Computed values

single oxygen vacancy near the interface between (100)-oriented orthorhombic HfO2 and the amorphous SiO2 beneath it, at a depth of 1.8 Å inside the orthorhombic HfO2, measured from interface 1, with 3 Hf nearest neighbours | HSE (remark: one site in one model; the defect moves or rebonds away from this site; this method missed its lab check) | CTL (+2/0) relative to the o-HfO2 VBM 4.97 eV | thermodynamic (+2/0) charge-state transition level below the CB minimum of orthorhombic-phase HfO2 1.06 eV | ε(+2/0) − E_VBM, a-SiO2 5.54 eV | separation between the amorphous SiO2 conduction-band edge and the +2/0 trap level, EC − Et 1.93 eV